AlSrGe in P6̄m2, no. 187 by DFT (PBEsol) -> density of states within about 0.2 eV of the Fermi level 0.409 states/eV per atom, mean Fermi velocity 5.994 10⁵ m/s
CrTi₂Si₆ in C222, no. 21, using the V₂CrSi₆ cell parameters by DFT (PBEsol) -> density of states within about 0.2 eV of the Fermi level 0.337 states/eV per atom
Ru₅Cr₃ in Cmmm, no. 65, using the Cr₃Ni₅ cell parameters by DFT (PBEsol) -> density of states within about 0.2 eV of the Fermi level 1.003 states/eV per atom
Zn₂Pt₃Mg₃ in Immm, no. 71, +0.5% (001) biaxial strain by r2SCAN meta-GGA -> density of states within about 0.2 eV of the Fermi level 0.241 states/eV per atom, energy relative to the unstrained cell 0.382 meV/atom, mean in-plane stress, positive in tension 0.865 GPa